Calculated properties

formula, space group, method, relative energy of the chalcopyrite form [meV per atom]
RbScS2, "R-3m, No. 166", DFT (r2SCAN), 144